First-principles data

Formula & Symmetry & Functional & Result \\
\hline
BaAu2SnTe4 & #23 & DFT-HSE06 & E_f -0.65 eV/atom \\
HfTi2S6 & P-31m & HSE03+SOC & calculated VBM–CBM gap 0.82 eV \\